| crystal | system | functional | remark | order of magnitude, log10(k/s⁻¹), of the forward rate with zero-point vibrational energy correction at 125 °C | order of magnitude, log10(k/s⁻¹), of the forward rate with zero-point vibrational energy correction at 400 °C | log10(k_reverse [s⁻¹]) at 125 °C, incl. ZPE | log10(k_reverse [s⁻¹]) at 400 °C, incl. ZPE |
|---|---|---|---|---|---|---|---|
| an As dangling bond (backed by one As, one Ga and one In) near the interface of Al2O3 on As-terminated In0.5Ga0.5As(001) | 1.3 Å into the In0.5Ga0.5As from interface 1, the upper As-terminated (001) face of In0.5Ga0.5As against Al2O3, total charge 0, reaction: As-H + NH3 → As-NH2 + H2 | RPBE + transition-state theory with a kT/h prefactor | one path at one site in one model; may include a change elsewhere in the stack; not checked against measurements | -8.9 | 0.3 | 0.3 | 5.7 |